Simulation summary

Calculations on LiCuO2 (#12) (temperature: 300) with Boltzmann equation in the hybrid HSE06 yield a mode-averaged phonon linewidth normalized by frequency at 300 K with the HSE06 hybrid functional of 8.2 %.
With Boltzmann equation in the hybrid HSE06, we obtain for molybdenum sesquioxide (Mo2O3) (#167) (temperature: 300) a mode-averaged phonon linewidth normalized by frequency at 300 K with the HSE06 hybrid functional of 1.8 % and a proportion of lattice thermal conductivity due to interband phonon tunnelling at 300 K (Boltzmann transport, HSE06) of 3.46 %.